{"formula": "A15 W(111) surface", "case": "film thickness 6.9 Å", "lab value": "W (Im-3m): work function = 4.6 eV ((111) face, clean substrate before CO adsorption)", "xc": "PBEsol", "work function Φ [eV]": 4.48}
{"formula": "Sn2STe", "sg": "R-3m", "case": "(11-20) surface, 6.4 Å film", "xc": "optB88-vdW", "work function Φ [eV]": 4.41}
{"formula": "VGeSn", "sg": "Fdd2", "case": "(010) surface, 11.2 Å film", "xc": "rVV10", "work function Φ [eV]": 4.40}
{"formula": "Fe2As", "sg": "P4/nmm", "case": "(100) surface, 8.9 Å film", "xc": "PBE", "work function Φ [eV]": 4.57}
{"formula": "PtIn2(111) surface", "sg": "Fm-3m", "case": "film thickness 14.9 Å", "xc": "PBE", "work function Φ [eV]": 4.08}
{"formula": "MoGeSi(001) surface", "sg": "Cmcm", "case": "film thickness 11.6 Å", "xc": "r²SCAN", "work function Φ [eV]": 4.22}
{"formula": "SiTiN2(11-20) surface", "sg": "R-3m", "case": "film thickness 4.2 Å", "xc": "PBE", "work function Φ [eV]": 3.99}
{"formula": "TaWN2(100) surface", "sg": "Imm2", "case": "film thickness 4.4 Å", "xc": "PBE", "work function Φ [eV]": 4.06}
{"formula": "FeAl", "case": "(110)-oriented film, about 8 Å thick, with cobalt in place of the outermost aluminum", "xc": "RPBE", "work function Φ [eV]": 4.44}
{"formula": "fluorite-type CoSi2(110) surface", "case": "film thickness 9.4 Å", "lab value": "CoSi2 (Fm-3m): work function = 4.4 eV", "xc": "revPBE", "work function Φ [eV]": 4.80}
{"formula": "CdNiSe2(11-20) surface", "sg": "R3m", "case": "film thickness 6.1 Å", "xc": "PBEsol", "work function Φ [eV]": 5.07}
{"formula": "NbP(110) surface", "sg": "I41md", "case": "film thickness 4.7 Å", "xc": "r²SCAN+rVV10", "work function Φ [eV]": 4.70}
{"formula": "TiCoSi(001) surface", "sg": "Pnma", "case": "film thickness 3.4 Å", "xc": "r²SCAN", "work function Φ [eV]": 3.93}
{"formula": "CoNiGeSi(010) surface", "sg": "P21/m", "case": "film thickness 6.5 Å", "xc": "LDA", "work function Φ [eV]": 4.65}
{"formula": "NbWGe2Si2", "sg": "C2/m", "case": "(100) surface, 16.3 Å film", "xc": "r²SCAN+rVV10", "work function Φ [eV]": 4.36}
{"formula": "B2 CoAl(110) surface", "case": "film thickness 10.1 Å", "xc": "LDA", "work function Φ [eV]": 4.91}
{"formula": "HfRu", "case": "(110)-oriented film, ~11 Å thick", "xc": "r²SCAN", "work function Φ [eV]": 4.46}
{"formula": "NbPdSi(001) surface", "sg": "Pnma", "case": "film thickness 7.5 Å", "xc": "PBE", "work function Φ [eV]": 4.25}
{"formula": "CrNiTe2", "sg": "Imm2", "case": "(010) surface, 5.7 Å film", "xc": "PBEsol", "work function Φ [eV]": 4.57}
{"formula": "löllingite (FeAs2)", "case": "(010) surface, film thickness 14.7 Å", "xc": "rSCAN", "remark": "doubtful", "work function Φ [eV]": 5.13}
{"formula": "PdPb2(101) surface", "sg": "I4/mcm", "case": "film thickness 4.4 Å", "xc": "r²SCAN", "work function Φ [eV]": 4.13}
{"formula": "TaSi2", "case": "(0001)-oriented film, ~9 Å thick", "xc": "PBE", "work function Φ [eV]": 4.22}
{"formula": "Hf4CP4(100) surface", "sg": "I4/mmm", "case": "film thickness 6.8 Å", "xc": "PBEsol", "work function Φ [eV]": 4.22}
{"formula": "PtNiGeSi(010) surface", "sg": "P21/m", "case": "film thickness 7.1 Å", "xc": "PW91", "work function Φ [eV]": 4.74}
{"formula": "TiMoNi4(110) surface", "sg": "C2/m", "case": "film thickness 7.5 Å", "xc": "PBEsol", "work function Φ [eV]": 4.65}
{"formula": "CoCuAl2(010) surface", "sg": "Cmmm", "case": "film thickness 14.0 Å", "xc": "r²SCAN", "work function Φ [eV]": 4.54}
{"formula": "SiC(10-10) surface", "sg": "P63/mmc", "case": "film thickness 12.4 Å", "lab value": "SiC (phase not stated): work function = 3.5 eV (apparent (Richardson) work function, thermionic emission)", "xc": "PBEsol", "work function Φ [eV]": 5.99}
{"formula": "ZnAl2(10-10) surface", "sg": "P-3m1", "case": "film thickness 14.5 Å", "xc": "r²SCAN+D4", "work function Φ [eV]": 4.28}
{"formula": "RuPd2NiGe2(100) surface", "sg": "P4/nmm", "case": "film thickness 7.3 Å", "xc": "PBE", "work function Φ [eV]": 4.40}
{"formula": "Ge5Si3C2", "sg": "R3m", "case": "(11-20) surface, 5.4 Å film", "xc": "PBEsol", "work function Φ [eV]": 4.73}
{"formula": "Hf3Si2", "sg": "P4/mbm", "case": "(100) surface, 14.0 Å film", "xc": "PBEsol", "work function Φ [eV]": 3.89}
{"formula": "BaMnGe(100) surface", "sg": "P4/nmm", "case": "film thickness 9.9 Å", "xc": "LDA", "remark": "doubtful: this method may have relaxed the cell to another structure than the given one", "work function Φ [eV]": 2.77}